Simulation summary

At the r2SCAN+rVV10 level, a Ta atom (bonded to 5 N, and to O of the surface) of intact adsorbed Ta(NMe2)5 on bare (-111) surface of monoclinic ZrO2 (at a coverage of 0.75/nm²) (remark: partly dissociated, with a bond stretched by over 18%) shows a shortest Ta-N bond distance of 2.01 angstrom, a largest bond length d(Ta–N) of 2.45 angstrom, a length of the Ta-O bond to the substrate of 1.98 angstrom and a perpendicular height above the outermost heavy atom of the adsorbate-free substrate of 2.0 angstrom.

According to r2SCAN+rVV10, a surface Ta atom (bonded to 5 N and H, and to C of the adsorbate; 0.7 Å below the adsorbate-free surface's top heavy atom; one of 2 alike) beside intact adsorbed GaMe3 on distorted form of the adsorbate-free c-TaN(100) surface (at a coverage of 0.65/nm²) (remark: the thin slab distorts; the surface is metastable, as it has a lower form) has a shortest Ta-N bond distance of 2.18 angstrom, a largest bond length d(Ta–N) of 2.34 angstrom, a d(Ta–H) of 2.24 angstrom and a substrate–adsorbate bond distance d(Ta–C) of 2.61 angstrom.